r²SCAN+rVV10 predicts that Cs$_2$ZrI$_6$ (space group Fm$\bar{3}$m) has a CBM effective mass of 1.30 m₀.
DFT-r2SCAN gives La$_3$Ru$_2$Ga$_2$ (space group P2$_1$/m) an average volume per atom of 24 Å³ per atom.
DFT-r2SCAN gives Ca$_2$RuRhGe$_2$ (space group P$\bar{4}$m2) a bulk modulus of 77 GPa.
r²SCAN+rVV10 gives CuSbTe (space group C2/m) an elastic stiffness C44 of 12.5 GPa, an elastic stiffness C55 of 8.5 GPa, an elastic stiffness C66 of 7.7 GPa, an elastic stiffness C15 of -0.3 GPa, an elastic stiffness C25 of -3.2 GPa and an elastic stiffness C35 of -6.1 GPa.